## amorphous Al2O3 with 7.2 OH per nm², reaction O-[C4H12NSi]* + Mo(NtBu)2(NMe2)2 → O-Mo(NtBu)2(NMe2)* + [C4H12NSi]NMe2 (Mo(NtBu)2(NMe2)2 = bis(tert-butylimido)bis(dimethylamido)molybdenum) at a full inhibitor layer of bis(dimethylamino)dimethylsilane (bound by SiMe2(NMe2)2 + H* → SiC4H12N* + C2H7N; 1.8 per nm²), less one molecule per cell,, 1.11 nm² cell
optB88-vdW//r²SCAN+rVV10 results
remark: not checked against measurements; an unconfirmed saddle; one patch of a glass that a learned potential made; other bonds change too; the slab has a lower form
transition-state energy (relative to the separated reactants): 0.11 eV

## amorphous SiO2 with 4.1 OH/nm², reaction [C5H13O2Si]* + Ru(PhEt)(Et-chd) → [C5H13O2Si]Ru(PhEt)* + Et-chd (Ru(PhEt)(Et-chd) = (1-ethyl-1,4-cyclohexadiene)(ethylbenzene)ruthenium) at a full inhibitor layer of trimethoxy(propyl)silane (bound by Si(nPr)(OMe)3 + H* → SiC5H13O2* + CH4O; 2.8 per nm²), less one molecule per cell,, supercell area of 1.45 nm²
optB88-vdW//r²SCAN+rVV10 results
remark: not checked against measurements; from a constrained structure, not a true saddle; one patch of a glass that a learned potential made; the constraint may raise the top; the products lie above the transition state; the slab has a lower form
transition-state energy (relative to the separated reactants): 1.72 eV

## bare Co(0001), reaction HfCl4 → HfCl3* + Cl* at a full inhibitor layer of bis(dimethylamino)dimethylsilane (bound by SiMe2(NMe2)2 → SiC6H17N2* + ½ H2; 0.7 per nm²), 1.47 nm² cell
optB88-vdW//r²SCAN+rVV10 results
remark: not checked against measurements
transition-state energy (relative to the separated reactants): -1.88 eV
activation barrier (from the adsorbed state): 0.22 eV
shift of the transition-state energy by the inhibitor (inhibited less uninhibited surface, each at its best site): -0.13 eV
reaction energy (from the separated reactants to the adsorbed products): -2.17 eV

## glassy Ta3N5, reaction Ta-N + H2O → Ta-OH + H-N of one molecule with one Ta-N bond, one representative scissile bond (2.09 Å), attacked Ta centre bound to 5 N, leaving-group N bound to 4 Ta at 97°, 99° and 148° to the scissile bond
r²SCAN on r²SCAN+rVV10 geometries results
remark: barely checked against measurements; a learned potential made the glass; other bonds change too; probably about 0.2 eV too low, to judge by coupled cluster on molecules; the search is unsure in glasses with a metal; the attacked bond doesn't fully break
transition-state energy (relative to the free gas and the empty glass): 0.55 eV
activation barrier (from the molecule's lowest state beside the bond): 0.83 eV

## amorphous Si3N4 surface with 4.3 NH2 nm⁻² and 4.3 NH nm⁻², reaction N-H* + Hf(MeCp)2Me2 → N-Hf(MeCp)2Me* + CH4 (Hf(MeCp)2Me2 = dimethylbis(methylcyclopentadienyl)hafnium) at a full inhibitor layer of acetylacetone (enol) (bound by Hacac + NH2* → C5H7O2* + NH3; 3.4 per nm²), less one molecule per cell,, supercell area of 1.16 nm²
r²SCAN+rVV10 results
remark: not checked against measurements; its edge-sharing tetrahedra may be unusually reactive; one patch of a glass that a learned potential made; the slab has a lower form
transition-state energy (relative to the separated reactants): 1.61 eV
activation barrier (from the adsorbed state): 2.51 eV
shift of the transition-state energy by the inhibitor (inhibited less uninhibited surface, each at its best site): 1.49 eV
reaction energy (from the separated reactants to the separated products): -0.22 eV

## bare W(110), reaction [C5H14NSi]* + Mo(MeCp)(CO)2(NO) → MeCp* + [C5H14NSi]Mo(CO)2(NO)* (Mo(MeCp)(CO)2(NO) = dicarbonyl(methylcyclopentadienyl)(nitrosyl)molybdenum) at a full inhibitor layer of (dimethylamino)trimethylsilane (bound by SiMe3(NMe2) → SiC5H14N* + ½ H2; 2.0 per nm²), 1.48 nm² cell
optB88-vdW//r²SCAN+rVV10 results
remark: not checked against measurements; from a constrained structure, not a true saddle
transition-state energy (relative to the separated reactants): 2.79 eV
activation barrier (from the adsorbed state): 3.56 eV

## bare Ru(0001) slab, reaction HfCp(NMe2)3 → Hf(C5H5)(NMe2)2* + NMe2* (HfCp(NMe2)3 = (cyclopentadienyl)tris(dimethylamido)hafnium) at a full inhibitor layer of 3-hexyne (bound by hexyne → C6H9* + ½ H2; 3.2 per nm²), less one molecule per cell,, supercell area of 1.57 nm²
r²SCAN+rVV10 results
remark: not checked against measurements
transition-state energy (relative to the separated reactants): 1.84 eV
activation barrier (from the adsorbed state): 2.61 eV
shift of the transition-state energy by the inhibitor (inhibited less uninhibited surface, each at its best site): 4.32 eV
reaction energy (from the separated reactants to the adsorbed products): 0.81 eV

## glassy GeS2, reaction Ge-S + H2O → Ge-OH + H-S of one molecule with one Ge-S bond, breaking one 2.14 Å bond picked so that both TS and product lie low in energy, where the target Ge has 3 bonds to S and the outgoing S has 2 to Ge meeting at 100°
r²SCAN+rVV10 results
remark: barely checked against measurements; a learned potential made the glass; probably about 0.2 eV too low, to judge by coupled cluster on molecules; the attacked bond doesn't fully break
transition-state energy (relative to the free gas and the empty glass): -0.19 eV
activation barrier (from the molecule's lowest state beside the bond): 1.25 eV

## amorphous TiO2 with 4.1 OH/nm², reaction O-H* + MoCl5 → O-MoCl4* + HCl at a full inhibitor layer of butylphosphonic acid (bound by BuPO3H2 + OH* → PC4H10O3* + H2O; 3.4 per nm²), less one molecule per cell,, supercell area of 1.46 nm²
HSE06-D3(BJ)//r²SCAN+rVV10 results
remark: not checked against measurements; from a constrained structure, not a true saddle; one patch of a glass that a learned potential made; the reference layer relaxed to a lower form
transition-state energy (relative to the separated reactants): 0.47 eV
activation barrier (from the adsorbed state): 1.78 eV
shift of the transition-state energy by the inhibitor (inhibited less uninhibited surface, each at its best site): 1.59 eV

## hydroxylated m-ZrO2(-111) slab carrying 4.5 bridging OH per nm², reaction O-H* + Hf(NMe2)4 → O-Hf(NMe2)3* + HNMe2 (Hf(NMe2)4 = tetrakis(dimethylamido)hafnium) at a full inhibitor layer of trimethoxy(propyl)silane (bound by Si(nPr)(OMe)3 + H* → SiC5H13O2* + CH4O; 2.3 per nm²), supercell area of 1.33 nm²
ωB97M-V//r²SCAN+rVV10 results
remark: not checked against measurements; from a constrained structure, not a true saddle
transition-state energy (relative to the separated reactants): 2.96 eV
activation barrier (from the adsorbed state): 3.70 eV
shift of the transition-state energy by the inhibitor (inhibited less uninhibited surface, each at its best site): 5.59 eV

## bare Cu(111) slab, reaction Hf(NMe2)4 → Hf(NMe2)3* + NMe2* (Hf(NMe2)4 = tetrakis(dimethylamido)hafnium) at a full inhibitor layer of benzotriazole (bound by benzotriazole → C6H4N3* + ½ H2; 4.7 per nm²), less one molecule per cell,, supercell area of 1.48 nm²
r²SCAN+rVV10 results
remark: not checked against measurements; from a constrained structure, not a true saddle; the inhibitors move aside, over an unknown barrier
transition-state energy (relative to the separated reactants): 2.27 eV
activation barrier (from the adsorbed state): 2.92 eV

## amorphous Ta2O5 with 4.7 OH/nm², reaction MoOF4 → MoOF3* + F*, supercell area of 1.27 nm²
r²SCAN+rVV10 results
remark: this method missed its lab check on barriers; one patch of a glass that a learned potential made; the slab has a lower form
transition-state energy (relative to the separated reactants): -1.30 eV